{"formula": "Ti4C", "sg": "R-3m", "xc": "r2SCAN", "400–700 nm absorption cross section per volume of a sphere in water in the small-particle limit [μm²/μm³]": 14, "700–1350 nm absorption cross section per volume of a sphere in water in the small-particle limit [μm²/μm³]": 6.4}
{"formula": "Rh4AgZnGa2", "sg": "P4/mmm", "xc": "r2SCAN", "400–700 nm absorption cross section per volume of a sphere in water in the small-particle limit [μm²/μm³]": 18, "700–1350 nm absorption cross section per volume of a sphere in water in the small-particle limit [μm²/μm³]": 7.1}
{"formula": "CoAuSn4", "sg": "P4/mmm", "xc": "r2SCAN", "400–700 nm absorption cross section per volume of a sphere in water in the small-particle limit [μm²/μm³]": 10, "700–1350 nm absorption cross section per volume of a sphere in water in the small-particle limit [μm²/μm³]": 4.1}
{"formula": "Mg15In4Al", "sg": "P4/mmm", "xc": "r2SCAN", "400–700 nm absorption cross section per volume of a sphere in water in the small-particle limit [μm²/μm³]": 7.2, "700–1350 nm absorption cross section per volume of a sphere in water in the small-particle limit [μm²/μm³]": 1.6}
{"formula": "SrAgInSn2", "sg": "I-4m2", "xc": "r2SCAN", "400–700 nm absorption cross section per volume of a sphere in water in the small-particle limit [μm²/μm³]": 12, "700–1350 nm absorption cross section per volume of a sphere in water in the small-particle limit [μm²/μm³]": 5.7}
{"formula": "La3N2", "sg": "R-3m", "xc": "r²SCAN+rVV10", "400–700 nm absorption cross section per volume of a sphere in water in the small-particle limit [μm²/μm³]": 19, "700–1350 nm absorption cross section per volume of a sphere in water in the small-particle limit [μm²/μm³]": 13}
{"formula": "BaCaGa4", "sg": "Imm2", "xc": "r2SCAN", "400–700 nm absorption cross section per volume of a sphere in water in the small-particle limit [μm²/μm³]": 9.2, "700–1350 nm absorption cross section per volume of a sphere in water in the small-particle limit [μm²/μm³]": 2.9}
{"formula": "Ta4Ru5Ga", "sg": "P4/mmm", "xc": "r2SCAN", "400–700 nm absorption cross section per volume of a sphere in water in the small-particle limit [μm²/μm³]": 7.9, "700–1350 nm absorption cross section per volume of a sphere in water in the small-particle limit [μm²/μm³]": 5.2}
{"formula": "Y4Pd2Cu", "sg": "R-3m", "xc": "r2SCAN", "400–700 nm absorption cross section per volume of a sphere in water in the small-particle limit [μm²/μm³]": 33, "700–1350 nm absorption cross section per volume of a sphere in water in the small-particle limit [μm²/μm³]": 6.5}
{"formula": "YbGa", "sg": "Pm-3m", "xc": "r2SCAN", "400–700 nm absorption cross section per volume of a sphere in water in the small-particle limit [μm²/μm³]": 13, "700–1350 nm absorption cross section per volume of a sphere in water in the small-particle limit [μm²/μm³]": 6.3}
{"formula": "Fe4Ga", "sg": "I4/m", "xc": "r2SCAN", "400–700 nm absorption cross section per volume of a sphere in water in the small-particle limit [μm²/μm³]": 17, "700–1350 nm absorption cross section per volume of a sphere in water in the small-particle limit [μm²/μm³]": 5.9}
{"formula": "Sc5HfCu6", "sg": "Cmmm", "xc": "r2SCAN", "400–700 nm absorption cross section per volume of a sphere in water in the small-particle limit [μm²/μm³]": 25, "700–1350 nm absorption cross section per volume of a sphere in water in the small-particle limit [μm²/μm³]": 8.9}